DFT results

## (110) surface of molybdenum, initially bare, with 1.2 sulfur atoms added per square nanometer, recoil ejection of Mo from the surface, kick along the outward normal to the Mo atom, which has 10 Mo-Mo and 1 Mo-S bonds to the surface and lies 1.66 Å below the highest atom, 0.84 nm² cell at 0 K
r²SCAN molecular dynamics results
remark: not checked against measurements
estimated outward kinetic energy of the ejected Mo atom after a recoil of 7.748 eV: 0.05 eV
estimated outward kinetic energy of the ejected Mo atom after a recoil of 8.174 eV: 0.46 eV
estimated outward kinetic energy of the ejected Mo atom after a recoil of 10.55 eV: 2.83 eV

## an extra B atom in amorphous TaN, in one cell, at the highest saddle of the easiest endless path, with nearby atoms N 2.02, N 2.09, Ta 2.14, Ta 2.20, Ta 2.21, Ta 2.36, Ta 2.43 Å away, without zero-point energy
r2SCAN results
remark: not checked against measurements; a most stable site has a host atom moved to another place, and a lower one may have been missed; for H in metallic glasses such barriers are mostly above the measured ones; a learned potential made the glass
activation barrier for diffusion: 2.90 eV

## MgZnO2(Pmc21):Nb_Mg 6.25%, 1.3×10²¹ cm⁻³, ordered alloy, periodic array of neutral dopants, at the undoped r2SCAN lattice, no spin-orbit coupling
TASK on r²SCAN geometries results
remark: not checked against measurements
mean energy of the second-lowest majority-spin niobium d level in the conduction band above the valence band maximum: 6.06 eV
second-lowest majority-spin Nb d conduction-band level bottom above the VBM: 5.94 eV
upper edge of the second-lowest majority-spin niobium d level in the conduction band above the valence-band maximum: 6.16 eV
filling of the second-lowest majority-spin Nb d level in the conduction band: 0.0 %
share on Nb of the second-lowest majority-spin Nb d level in the conduction band: 51 %

## SnF4(001), reaction Sn* + 4 F* + 2 SiBr4(g) → Sn vacancy + SnF2Br2(g) + 2 SiFBr3(g) at a top Sn atom (originally bonded to 6 F), 1.65 nm² cell
HSE06-D3(BJ)//r²SCAN+rVV10 results
remark: r2SCAN+rVV10 missed its lab check on which materials etch
ΔE_rxn per atom removed (overall reaction): 1.87 eV